{"compound": "RhCo", "space_group": "P-6m2", "system": "+1% biaxial strain parallel to (0001)", "method": "GGA-PBE", "density of states within about 0.2 eV of the Fermi energy [states/eV per atom]": 1.177, "Fermi-surface average of vF [10⁵ m/s]": 3.420, "spin polarization near the Fermi level [%]": -7.03, "highest spin moment of any atom [Bohr magnetons]": 1.911}
{"compound": "BAlAsSb", "space_group": "Pmm2", "system": "under uniaxial strain of +1.5% in the [010] direction", "method": "PBEsol+D3(BJ)", "density of states within about 0.2 eV of the Fermi energy [states/eV per atom]": 0.089, "total energy per atom referenced to zero strain [meV atom⁻¹]": 1.975, "uniaxial tensile stress (negative in compression) [GPa]": 2.013}